Compound & Case & Method & Remark & Result \\
\hline
bare (111) slab of bixbyite-phase In₂O₃ & surface In atom (bonded to 5 O, and to F of the adsorbate; 0.8 Å below the adsorbate-free surface's top heavy atom; one of 2 alike) beside reacted HF (split into F (on In) and H (on O)), θ = 0.56 nm⁻² & r²SCAN ΔSCF on r²SCAN+rVV10 geometries & its lab check passed, but had no case like this; its calibration, in a metal, may not carry over; other products may be lower & In 3d5/2 core-level binding energy (CLBE, from the surface's pre-adsorption vacuum level, aligned to one measured peak) 449.58 eV \\
a-Al₂O₃ with OH coverage of 7.2 nm⁻² & In atom (in C2H6In; bonded to 2 C, and to 2 O of the surface) of the adsorbed product of the step O-H* + InMe3 → O-InMe2* + CH4, θ = 0.90 nm⁻² & r²SCAN ΔSCF on r²SCAN+rVV10 geometries & its lab check passed, but had no case like this; one small patch, and a learned potential made the glass; the surface is metastable, as it has a lower form; its calibration, in a metal, may not carry over; the product may have lower forms & In 3d5/2 core-level binding energy (CLBE, from the surface's pre-adsorption vacuum level, aligned to one measured peak) 450.22 eV \\
bare Cu(111) & In atom (in C2H6In; bonded to 2 C, and to 3 Cu of the surface) of the adsorbed product of the step InMe3 → InMe2* + Me*, coverage 1.14 per nm² & RPBE ΔSCF on r²SCAN+rVV10 geometries & its lab check passed, but had no case like this; its calibration, in a metal, may not carry over; the product may have lower forms & In 3d5/2 binding energy (referenced to the Fermi level, calibrated to one measured line) 443.72 eV \\